Simulation summary

| Compound | Symmetry | Functional | Calculated energy gap [eV] |
|---|---|---|---|
| tetragonal TiPd2Te2 | I-42d, #122 | HSE06 | 0.57 |
| rhombohedral Cu3Cs3P2 | R-3m, #166 | r²SCAN+rVV10 | 1.26 |
| monoclinic TaIO2F4 | C2, #5 | r²SCAN+D4 | 2.29 |
| tetragonal CdHgSi2As4 | I-4, #82 | HSE06 | 0.97 |
| orthorhombic Bi2Ca2Ba | Pnma, #62 | HSE06 | 0.28 |
| hexagonal NbNaO2 | P6_3/mmc, #194 | HSE06 | 2.27 |
| RbB3O5 | C2/c | DD-r²SCANH with spin-orbit coupling | 9.99 |
| trigonal Ce2AsON | P3m1, #156 | HSE06 | 0.98 |
| trigonal AlGe2HTe | P3m1, #156 | HSE06 | 1.77 |
| tetragonal NiLi2NCl | P4/mmm, #123 | r2SCAN | 0.51 |
| orthorhombic YO4I | Pca2_1, #29 | r2SCAN | 3.11 |
| hexagonal LiBrO3 | P6_3, #173 | HSE06 | 6.19 |
| tetragonal AlCuSi2As4 | I-42m, #121 | HSE06 | 0.69 |
| orthorhombic RbH2PO2 | Imm2, #44 | HSE06 | 6.22 |
| hexagonal NbNaS2 | P6_3/mmc, #194 | HSE06 | 1.13 |
| Th2SbO3 | I4/mmm | HSE06 | 0.00 |
| Ge7Sb2Se10 | Cm | HSE06 | 0.49 |
| SrPb3Bi4 | Pm-3m | r2SCAN | 0.00 |
| rhombohedral Hg2SiF6 | R3m, #160 | G0W0 with spin-orbit coupling | 4.30 |
| monoclinic W3Y2Rb2O13 | C2/c, #15 | r2SCAN | 3.13 |
| PbAl2S4 | I4 | HSE06 | 3.12 |
| KY2PS2 | P-3m1 | r2SCAN | 1.18 |
| MgAu2Al2 | P-3m1 | r2SCAN | 0.00 |
| orthorhombic TlK2PO4 | Imm2, #44 | HSE06 | 5.04 |